Co-Au compound CoAu3 (Pm-3m); PBEsol (remark: not the ground state); mean atomic volume: 15.6 Å³ per atom
W-Cu compound WCu5 (P6_322), external pressure of 9 GPa; EAM (force field); mean atomic volume: 11.7 Å³ per atom
Zn3SSe2 (I-4m2); PET-OMat-S (machine-learned potential); mean atomic volume: 22.4 Å³ per atom
ordered MnSb0.5As0.5 (P-6m2); PET-OMat-S (machine-learned potential); mean atomic volume: 18.1 Å³ per atom
Th2AsPTe2 (P-4m2); PBEsol; mean atomic volume: 26.0 Å³ per atom
WMo4As4P (Cm); PBEsol; mean atomic volume: 15.5 Å³ per atom
Ti2CN (P4/mmm), at 8 GPa; SevenNet-0 (machine-learned potential); mean atomic volume: 9.6 Å³ per atom
Ba3Al2HfO8 (barium aluminum hafnium oxide) (Cm); PBEsol; mean atomic volume: 13.2 Å³ per atom